With PBEsol, we obtain for W2Ta in I4/mmm (at the lattice parameters of W2Mo) an average nearest-neighbor distance of 2.709 Å and a mean distance d_avg of the 8 nearest atoms from the Ta site of 2.742 Å.

Calculations on V in Im-3m with revPBE yield a N(E) within ~0.2 eV of E_F of 1.709 states/eV per atom and a Fermi-surface average of v_F of 4.088 10⁵ m/s.

Calculations on PdHg2 in P4/mmm with PBEsol (remark: without LO-TO splitting) yield a maximum zone-center phonon frequency (no LO-TO splitting) of 180 cm-1.

With PBEsol, we obtain for HfMoCO in P3m1 (at the lattice parameters of HfMoCN) a resistivity–mean free path product in the basal plane of 14.68 10⁻¹⁶ Ω m² and a c-axis resistivity scaling figure of merit (ρ_0λ) of 97.06 10⁻¹⁶ Ω m².